DFT results

We ran optB86b-vdW on a parallel bilayer of Bi2Te3 in AbCaB AbCaB stacking (registry given bottom first, anions in caps) (remark: not checked against measurements) and found that its VB edge position relative to E_vac on the upper side is -5.245 eV and its CBM vs. vacuum (top surface) is -4.527 eV.

When vanadium replacing Al in rhombohedral lanthanum aluminum oxide (total magnetization (μB): 2 for q = 0, 3 for q = -1) is calculated with HISS (remark: such values missed their lab check), the vertical emission energy for radiative capture of an electron by the defect in charge state 0 is 0.25 eV, the vertical absorption energy for exciting an electron from the defect at charge -1 to the conduction band is 2.43 eV, the vertical emission energy for radiative hole capture at charge state -1 is 3.73 eV and the vertical valence-band-to-defect transition energy, initial charge 0 is 5.91 eV.